{"formula": "a free-standing (010) film of 6 cation layers cut from monoclinic (P21/c) HfO2", "case": "with 1 × (O replaced by 2 F) on each face per 26 Å² cell", "xc": "r2SCAN+rVV10", "remark": "not checked against measurements; the k-mesh can miss a band edge", "electron affinity from the bulk CBM, averaged over both surfaces [eV]": 3.76}
{"formula": "isolated slab with 4 metal-atom layers built from bulk P21/c Hf₀.₅Zr₀.₅O₂ in the (001) orientation", "case": "alternating Hf and Zr planes, bare surfaces", "xc": "r2SCAN+rVV10", "remark": "not checked against measurements; the k-mesh can miss a band edge", "depth of the bulk conduction band minimum below the higher of the two surface vacuum levels [eV]": 3.42, "electron affinity from the bulk CBM at the surface with the lower vacuum level [eV]": 3.37}